Computed values

Q: What does r2SCAN meta-GGA give for Ge₂Sb₂S₅ [Cm, no. 8] (+2% biaxial strain in the (001) plane, other dimensions held)?
A: The avg. NN distance rNN is 2.449 Å, the d_min(S–first shell) is 2.333 Å and the maximum first-shell S–neighbour separation r_max is 3.440 Å.